DFT (r2SCAN) predicts that an In atom (bonded to 6 O at 2.10 to 2.26 Å) in amorphous In-Ga oxide (In:Ga = 3:1) (defect-free, quenched sample 7) (remark: such values missed their lab check, which had only other elements; a learned potential made the glass; the sign means little, as η is near 1) has a ¹¹⁵In quadrupolar coupling constant C_Q of -79 MHz and a quadrupolar asymmetry parameter ηQ of 0.93.